DFT results

Within a mean-field microkinetic model on rev-vdW-DF2 (worse than guessing on published processes), CoSi2 growth on the Si-terminated CoSi2(111) surface by thermal ALD with sequential pulses of Co(iPr-MeAMD)2 and then Si2H6 (doses: 10 Pa for 2 s then 100 Pa for 10 s, with 5 s purges, iPr-amd: N,N'-diisopropylacetamidinate) (remark: this model missed its lab check; growth from the precursor alone may be false; the precursor already loosens a ligand as it lands; the model has no sink for the precursor's carbon, so any that stays limits growth; saturation is unsure, as dense layers rebuild the surface; self-limited growth, with solid C favoured; the amount may depend on the film's assumed reach; growth that counts as self-limited may still rise with the dose) is found to have a net Co gain per ALD cycle at a substrate temperature of 400 °C of 13 atoms/nm² and a net Si gain per ALD cycle at a substrate temperature of 400 °C of 25 atoms/nm².
the CoSi thermal ALD recipe (first pulse: Co(acac)3, second pulse: SiH2I2, substrate: Co/Si-terminated CoSi(100)) (doses: 10 Pa for 2 s then 100 Pa for 10 s, with 5 s purges, acac: acetylacetonate) was studied in a mean-field microkinetic model on rev-vdW-DF2 (worse than guessing on published processes) (remark: this model missed its lab check; the model has no sink for the precursor's carbon, so any that stays limits growth; some by-products' volatility is assumed; no growth of CoSi, with solid SiO2 favoured; that may be false, as this functional puts deposition too far uphill; not yet steady), where its net Co gain per ALD cycle at a substrate temperature of 100 °C equals 0.00 atoms/nm² and its net Si gain per ALD cycle at a substrate temperature of 100 °C equals 0.0060 atoms/nm².